Calculated properties

the reaction SiCH3* → CH3* + Si* on Si-terminated hexagonal MoSi2(10-11) was studied in harmonic transition-state theory on r²SCAN+rVV10//rev-vdW-DF2 (remark: the same calculation in rev-vdW-DF2 missed its lab check on barriers), where its log10 of the forward rate coefficient in s⁻¹ at 200 °C equals -4.9, its log10 of the forward rate coefficient in s⁻¹ at 300 °C equals -1.9, its log10 of the forward rate coefficient in s⁻¹ at 400 °C equals 0.2 and its base-10 logarithm of the per-site reverse rate constant in s⁻¹ at 300 °C and unit coverages equals -1.4. Within harmonic transition-state theory on r²SCAN+rVV10//rev-vdW-DF2, the reaction HMe-amd* → Me-amd* + H* on Ni(111) (HMe-amd: N,N'-dimethylacetamidine, Me-amd: N,N'-dimethylacetamidinate) (remark: the same calculation in rev-vdW-DF2 missed its lab check on barriers) is found to have a log10 of the forward rate coefficient in s⁻¹ at 200 °C of 9.5, a log10 of the forward rate coefficient in s⁻¹ at 300 °C of 10.4, a log10 of the forward rate coefficient in s⁻¹ at 400 °C of 11.0, a base-10 logarithm of the per-site reverse rate constant in s⁻¹ at 300 °C and unit coverages of 4.2 and a reactive sticking coefficient at 300 °C (log10) of 0.0. the reaction CHCHCHCHCCHO* → CCHCHCHCCHO* + H* on Ir(211) was studied in harmonic transition-state theory on RPBE//rev-vdW-DF2, where its log10 of the forward rate coefficient in s⁻¹ at 200 °C equals 7.0, its log10 of the forward rate coefficient in s⁻¹ at 300 °C equals 8.2, its log10 of the forward rate coefficient in s⁻¹ at 400 °C equals 9.0 and its base-10 logarithm of the per-site reverse rate constant in s⁻¹ at 300 °C and unit coverages equals 8.9. the reaction Mo(EtCp)2* → Mo(EtCp)* + (EtCp)* on Mo(110) was studied in harmonic transition-state theory on optB88-vdW//rev-vdW-DF2 (remark: the same calculation in rev-vdW-DF2 missed its lab check on barriers), where its log10 of the forward rate coefficient in s⁻¹ at 200 °C equals 8.4, its log10 of the forward rate coefficient in s⁻¹ at 300 °C equals 9.2, its log10 of the forward rate coefficient in s⁻¹ at 400 °C equals 9.8 and its base-10 logarithm of the per-site reverse rate constant in s⁻¹ at 300 °C and unit coverages equals 9.6. scission of CHNH* into CNH* and H* on the (011) face of IrSi terminated by Si (axes b < a < c) was studied in harmonic transition-state theory on rev-vdW-DF2 (remark: this method missed its lab check on barriers), where its log10 of the forward rate coefficient in s⁻¹ at 200 °C equals 2.1, its log10 of the forward rate coefficient in s⁻¹ at 300 °C equals 4.1, its log10 of the forward rate coefficient in s⁻¹ at 400 °C equals 5.5 and its base-10 logarithm of the per-site reverse rate constant in s⁻¹ at 300 °C and unit coverages equals 6.9. Within harmonic transition-state theory on rev-vdW-DF2, the elementary step MoF₃* + * → MoF₂* + F* on Mo₃Si(110) with Si termination (remark: this method missed its lab check on barriers; further bonds break past the saddle) is found to have a log10 of the forward rate coefficient in s⁻¹ at 200 °C of 12.7, a log10 of the forward rate coefficient in s⁻¹ at 300 °C of 12.9, a log10 of the forward rate coefficient in s⁻¹ at 400 °C of 13.0 and a base-10 logarithm of the per-site reverse rate constant in s⁻¹ at 300 °C and unit coverages of 11.0. the reaction Pt(cod)* → Pt(cyclo[CH2CH2CHCHCH2CHCHCH])* + H* on Si-terminated PtSi(011) (axes b < a < c) (cod: 1,5-cyclooctadiene) was studied in harmonic transition-state theory on rev-vdW-DF2 (remark: this method missed its lab check on barriers), where its log10 of the forward rate coefficient in s⁻¹ at 200 °C equals 2.1, its log10 of the forward rate coefficient in s⁻¹ at 300 °C equals 3.9, its log10 of the forward rate coefficient in s⁻¹ at 400 °C equals 5.1 and its base-10 logarithm of the per-site reverse rate constant in s⁻¹ at 300 °C and unit coverages equals -1.3. Within harmonic transition-state theory on rev-vdW-DF2, the reaction CH₃CO* + O* → CH₂CO* + OH* on the Ru(101̄5) surface (remark: this method missed its lab check on barriers) is found to have a log10(kf/s⁻¹) at 200 °C, per site at unit coverages of 2.0, a log10(kf/s⁻¹) at 300 °C, per site at unit coverages of 3.7, a log10(kf/s⁻¹) at 400 °C, per site at unit coverages of 5.0 and a base-10 logarithm of the per-site reverse rate constant in s⁻¹ at 300 °C and unit coverages of 5.0. Within harmonic transition-state theory on RPBE//rev-vdW-DF2, the loss of one H atom from adsorbed CH₂CCH to the Rh(211) surface, leaving CHCCH* and H* is found to have a log10 of the forward rate coefficient in s⁻¹ at 200 °C of 8.3, a log10 of the forward rate coefficient in s⁻¹ at 300 °C of 9.2, a log10 of the forward rate coefficient in s⁻¹ at 400 °C of 9.8 and a base-10 logarithm of the per-site reverse rate constant in s⁻¹ at 300 °C and unit coverages of 6.8. Within harmonic transition-state theory on optB88-vdW//rev-vdW-DF2, the reaction SiHCl3* → SiCl3* + H* on Ni-terminated δ-Ni2Si(100) (axes b < a < c) (remark: the same calculation in rev-vdW-DF2 missed its lab check on barriers; it probably has a faster way to split) is found to have a log10 of the forward rate coefficient in s⁻¹ at 200 °C of 13.0, a log10 of the forward rate coefficient in s⁻¹ at 300 °C of 13.0, a log10 of the forward rate coefficient in s⁻¹ at 400 °C of 13.0, a base-10 logarithm of the per-site reverse rate constant in s⁻¹ at 300 °C and unit coverages of 10.6 and a reactive sticking coefficient at 300 °C (log10) of 0.0. the P(CH₃)₂* fragmentation step giving PCH₃* + CH₃* on a θ-CuAl₂(001) slab terminated by Al was studied in harmonic transition-state theory on r²SCAN+rVV10//rev-vdW-DF2 (remark: the same calculation in rev-vdW-DF2 missed its lab check on barriers), where its log10 of the forward rate coefficient in s⁻¹ at 200 °C equals -1.3, its log10 of the forward rate coefficient in s⁻¹ at 300 °C equals 1.3, its log10 of the forward rate coefficient in s⁻¹ at 400 °C equals 3.1 and its base-10 logarithm of the per-site reverse rate constant in s⁻¹ at 300 °C and unit coverages equals -4.3. Within harmonic transition-state theory on r²SCAN+rVV10//rev-vdW-DF2, the surface reaction Ir(CH₂CHCH₂)₃(ads) + H(ads) → Ir(CH₂CHCH₂)₂(ads) + CH₃CHCH₂(ads) on Al/Ir-terminated IrAl(110) (remark: the same calculation in rev-vdW-DF2 missed its lab check on barriers; only an estimate, as no saddle converged) is found to have a log10(kf/s⁻¹) at 200 °C, per site at unit coverages of 4.2, a log10(kf/s⁻¹) at 300 °C, per site at unit coverages of 5.8 and a log10(kf/s⁻¹) at 400 °C, per site at unit coverages of 6.9. the reaction NH2N* → NHN* + H* on W(110) was studied in harmonic transition-state theory on r²SCAN+rVV10//rev-vdW-DF2 (remark: the same calculation in rev-vdW-DF2 missed its lab check on barriers), where its log10 of the forward rate coefficient in s⁻¹ at 200 °C equals 2.6, its log10 of the forward rate coefficient in s⁻¹ at 300 °C equals 4.5, its log10 of the forward rate coefficient in s⁻¹ at 400 °C equals 5.8 and its base-10 logarithm of the per-site reverse rate constant in s⁻¹ at 300 °C and unit coverages equals -3.8. the decomposition of chemisorbed or physisorbed Hf(NH)I₄ to surface-bound Hf(NH)I₃ and I on Hf/N-terminated HfN(100) was studied in harmonic transition-state theory on rev-vdW-DF2 (remark: this method missed its lab check on barriers; the program warned about an electronic state), where its log10 of the forward rate coefficient in s⁻¹ at 200 °C equals 9.0, its log10 of the forward rate coefficient in s⁻¹ at 300 °C equals 9.6, its log10 of the forward rate coefficient in s⁻¹ at 400 °C equals 10.0 and its base-10 logarithm of the per-site reverse rate constant in s⁻¹ at 300 °C and unit coverages equals 1.3. the reaction TiCpCl3* + Al* → TiCpCl2* + AlCl* on Al-terminated Al3Ti(110) was studied in harmonic transition-state theory on r²SCAN+rVV10//rev-vdW-DF2 (remark: the same calculation in rev-vdW-DF2 missed its lab check on barriers; may include the slab's own magnetism; a lower path, on which other bonds change too, may exist; a lower minimum lies just before the saddle), where its log10(kf/s⁻¹) at 200 °C, per site at unit coverages equals 5.8, its log10(kf/s⁻¹) at 300 °C, per site at unit coverages equals 6.9 and its log10(kf/s⁻¹) at 400 °C, per site at unit coverages equals 7.6. Within harmonic transition-state theory on RPBE//rev-vdW-DF2, the reaction SiCl2CH3* → SiClCH3* + Cl* on Si-terminated NiSi2(111) is found to have a log10 of the forward rate coefficient in s⁻¹ at 200 °C of 1.3, a log10 of the forward rate coefficient in s⁻¹ at 300 °C of 3.2, a log10 of the forward rate coefficient in s⁻¹ at 400 °C of 4.6 and a base-10 logarithm of the per-site reverse rate constant in s⁻¹ at 300 °C and unit coverages of 3.8. SiI₂_ads → SiI_ads + I_ads on silicon-terminated tetragonal WSi₂(112) was studied in harmonic transition-state theory on optB88-vdW//rev-vdW-DF2 (remark: the same calculation in rev-vdW-DF2 missed its lab check on barriers; a pose with a barely broken bond is lower; the saddle is mainly another motion than the bond's breaking), where its log10 of the forward rate coefficient in s⁻¹ at 200 °C equals 11.5, its log10 of the forward rate coefficient in s⁻¹ at 300 °C equals 11.6 and its log10 of the forward rate coefficient in s⁻¹ at 400 °C equals 11.7. the reaction SiClF* → SiF* + Cl* on Si-terminated MnP-type RhSi(011) (axes b < a < c) was studied in harmonic transition-state theory on optB88-vdW//rev-vdW-DF2 (remark: the same calculation in rev-vdW-DF2 missed its lab check on barriers), where its log10 of the forward rate coefficient in s⁻¹ at 200 °C equals 9.0, its log10 of the forward rate coefficient in s⁻¹ at 300 °C equals 9.7, its log10 of the forward rate coefficient in s⁻¹ at 400 °C equals 10.2 and its base-10 logarithm of the per-site reverse rate constant in s⁻¹ at 300 °C and unit coverages equals 9.6. Within harmonic transition-state theory on RPBE//rev-vdW-DF2, the reaction AlH2(CH3CH(CH3)O)* → AlH2* + CH3CH(CH3)O* on Al-terminated γ-TiAl(110) is found to have a log10 of the forward rate coefficient in s⁻¹ at 200 °C of 5.6, a log10 of the forward rate coefficient in s⁻¹ at 300 °C of 6.9, a log10 of the forward rate coefficient in s⁻¹ at 400 °C of 7.7, a base-10 logarithm of the per-site reverse rate constant in s⁻¹ at 300 °C and unit coverages of 9.9 and a reactive sticking coefficient at 300 °C (log10) of 0.0. the reaction Ti(CH3)Cl3* + SiH3* → Ti(CH3)Cl2* + SiH3Cl* on Si-terminated C54-TiSi2(111) was studied in harmonic transition-state theory on r²SCAN+rVV10//rev-vdW-DF2 (remark: the same calculation in rev-vdW-DF2 missed its lab check on barriers), where its log10(kf/s⁻¹) at 200 °C, per site at unit coverages equals 2.0, its log10(kf/s⁻¹) at 300 °C, per site at unit coverages equals 3.9 and its log10(kf/s⁻¹) at 400 °C, per site at unit coverages equals 5.3. Sc(CH₃CH(CH₂)CH₃)Br₂* → ScBr₂* + CH₃CH(CH₂)CH₃* on the Al/Sc-terminated Al₃Sc(111) surface was studied in harmonic transition-state theory on rev-vdW-DF2 (remark: this method missed its lab check on barriers), where its log10 of the forward rate coefficient in s⁻¹ at 200 °C equals 8.4, its log10 of the forward rate coefficient in s⁻¹ at 300 °C equals 9.1, its log10 of the forward rate coefficient in s⁻¹ at 400 °C equals 9.5 and its base-10 logarithm of the per-site reverse rate constant in s⁻¹ at 300 °C and unit coverages equals 10.8. the reaction HCO* → CO* + H* on Pt(111) was studied in harmonic transition-state theory on optB88-vdW//rev-vdW-DF2 (remark: the same calculation in rev-vdW-DF2 missed its lab check on barriers), where its log10 of the forward rate coefficient in s⁻¹ at 200 °C equals 9.9, its log10 of the forward rate coefficient in s⁻¹ at 300 °C equals 10.3, its log10 of the forward rate coefficient in s⁻¹ at 400 °C equals 10.6 and its base-10 logarithm of the per-site reverse rate constant in s⁻¹ at 300 °C and unit coverages equals 2.3. Within harmonic transition-state theory on RPBE//rev-vdW-DF2, the elementary step RuH₂(PF₃)₃* + * → RuH(PF₃)₃* + H* on RuAl(100) with Al termination is found to have a log10 of the forward rate coefficient in s⁻¹ at 200 °C of 10.4, a log10 of the forward rate coefficient in s⁻¹ at 300 °C of 10.8, a log10 of the forward rate coefficient in s⁻¹ at 400 °C of 11.1 and a base-10 logarithm of the per-site reverse rate constant in s⁻¹ at 300 °C and unit coverages of 4.9. Within harmonic transition-state theory on optB88-vdW//rev-vdW-DF2, B–Cl bond scission of BCl* to B* + Cl* over Cu(111) (remark: the same calculation in rev-vdW-DF2 missed its lab check on barriers) is found to have a log10 of the forward rate coefficient in s⁻¹ at 200 °C of -4.5, a log10 of the forward rate coefficient in s⁻¹ at 300 °C of -1.5, a log10 of the forward rate coefficient in s⁻¹ at 400 °C of 0.6 and a base-10 logarithm of the per-site reverse rate constant in s⁻¹ at 300 °C and unit coverages of 8.2. Within harmonic transition-state theory on RPBE//rev-vdW-DF2, the elementary step SiI₃OCH₃* + * → SiI₂OCH₃* + I* on TaSi₂(101̄2) with Si termination (remark: the reactant is unbound in this method, so this means little) is found to have a log10 of the forward rate coefficient in s⁻¹ at 200 °C of 9.5, a log10 of the forward rate coefficient in s⁻¹ at 300 °C of 10.1 and a log10 of the forward rate coefficient in s⁻¹ at 400 °C of 10.5. Within harmonic transition-state theory on RPBE//rev-vdW-DF2, the reaction SiClF* → SiCl* + F* on Ru/Si-terminated CsCl-type RuSi(110) is found to have a log10 of the forward rate coefficient in s⁻¹ at 200 °C of 4.5, a log10 of the forward rate coefficient in s⁻¹ at 300 °C of 5.9, a log10 of the forward rate coefficient in s⁻¹ at 400 °C of 6.9 and a base-10 logarithm of the per-site reverse rate constant in s⁻¹ at 300 °C and unit coverages of 11.1. CH₃C(C)(CH₂)NH₂* → CH₃C(CH₂)NH₂* + C* on the Mo/N-terminated β-Mo₂N(001) surface was studied in harmonic transition-state theory on optB88-vdW//rev-vdW-DF2 (remark: the same calculation in rev-vdW-DF2 missed its lab check on barriers), where its log10 of the forward rate coefficient in s⁻¹ at 200 °C equals 5.9, its log10 of the forward rate coefficient in s⁻¹ at 300 °C equals 7.2, its log10 of the forward rate coefficient in s⁻¹ at 400 °C equals 8.2 and its base-10 logarithm of the per-site reverse rate constant in s⁻¹ at 300 °C and unit coverages equals 2.2. the formation of CH₂CH* and H* from C₂H₄* on the Al/Ni-terminated NiAl(110) slab with Al(CH₃) preadsorbed at a surface density of 6.4 nm⁻² (simulation cell of 0.94 nm² in the surface plane) was studied in harmonic transition-state theory on r²SCAN+rVV10//rev-vdW-DF2 (remark: the same calculation in rev-vdW-DF2 missed its lab check on clean surfaces' barriers; the layer rearranges into a higher form than its reference, and a lower one may exist; only an estimate, as no saddle converged), where its log10 of the forward rate coefficient in s⁻¹ at 200 °C equals -2.0, its log10 of the forward rate coefficient in s⁻¹ at 300 °C equals 0.2, its log10 of the forward rate coefficient in s⁻¹ at 400 °C equals 1.8, its base-10 logarithm of the per-site reverse rate constant in s⁻¹ at 300 °C and unit coverages equals 6.1 and its log₁₀ of the reaction probability per gas-surface collision at 300 °C, without blocking by the layer equals -12.5. Within harmonic transition-state theory on r²SCAN+rVV10//rev-vdW-DF2, the reaction CH2NH2* → CH2* + NH2* on Al-terminated Al3Ta(110) (remark: the same calculation in rev-vdW-DF2 missed its lab check on barriers) is found to have a log10 of the forward rate coefficient in s⁻¹ at 200 °C of -2.7, a log10 of the forward rate coefficient in s⁻¹ at 300 °C of 0.3, a log10 of the forward rate coefficient in s⁻¹ at 400 °C of 2.4 and a base-10 logarithm of the per-site reverse rate constant in s⁻¹ at 300 °C and unit coverages of -6.7. the reaction Ti(N(CH3)2)2Cp(NH)* → Ti(N(CH3)2)2(Cp)* + NH* on N/Ti-terminated TiN(100) was studied in harmonic transition-state theory on rev-vdW-DF2 (remark: this method missed its lab check on barriers; only an estimate, as no saddle converged), where its log10 of the forward rate coefficient in s⁻¹ at 200 °C equals -6.7, its log10 of the forward rate coefficient in s⁻¹ at 300 °C equals -3.3, its log10 of the forward rate coefficient in s⁻¹ at 400 °C equals -1.0 and its base-10 logarithm of the per-site reverse rate constant in s⁻¹ at 300 °C and unit coverages equals 3.5. Within harmonic transition-state theory on optB88-vdW//rev-vdW-DF2, the reaction CH₃CO* + O* → CH₂CO* + OH* on the Co(0001) surface (remark: the same calculation in rev-vdW-DF2 missed its lab check on barriers) is found to have a log10(kf/s⁻¹) at 200 °C, per site at unit coverages of 1.0, a log10(kf/s⁻¹) at 300 °C, per site at unit coverages of 3.1, a log10(kf/s⁻¹) at 400 °C, per site at unit coverages of 4.5 and a base-10 logarithm of the per-site reverse rate constant in s⁻¹ at 300 °C and unit coverages of 7.4. the reaction Co(CH3NC(CH3)NCH2)(Me-amd)* → Co(Me-amd)* + CH3NC(CH3)NCH2* on Co/Si-terminated CoSi(100) (Me-amd: N,N'-dimethylacetamidinate) was studied in harmonic transition-state theory on r²SCAN+rVV10//rev-vdW-DF2 (remark: the same calculation in rev-vdW-DF2 missed its lab check on barriers; the energy of spin polarization is rev-vdW-DF2's; no saddle, and the path may rise further; the slab's lower magnetic state isn't used), where its log10 of the forward rate coefficient in s⁻¹ at 200 °C equals 6.5, its log10 of the forward rate coefficient in s⁻¹ at 300 °C equals 7.6, its log10 of the forward rate coefficient in s⁻¹ at 400 °C equals 8.4 and its base-10 logarithm of the per-site reverse rate constant in s⁻¹ at 300 °C and unit coverages equals 8.4.